DFT results

Compound, Symmetry, System, Method, Remark, Result
Co, Fm-3m, "V substituting for Co, 1 in 27", PBE, doubtful, lattice constant a 3.527 Å; mean distance from the doped site to its 12 nearest neighbours 2.509 Å; change in volume per atom 0.487 %
In2Ga2SbP3, Fmm2, -, PBEsol, -, hole mass (harmonic mean over directions) 0.084 m_e; energy of mixing from InGaSb2 and InGaP2 in the P-4m2 structure 32.53 meV/atom
In2SSe, "R3m, no. 160", "free-standing 2D crystal, thickness 1 layer", PBE+D3(BJ), -, cleavage energy 0.30 J/m²
AlAg, P4/mmm, -, PBEsol, -, density 6.917 g/cm³; mean distance to the nearest neighbour 2.826 Å; mean distance from Al to its 12 nearest neighbours 2.840 Å; mean distance from Ag to its 12 nearest neighbours 2.840 Å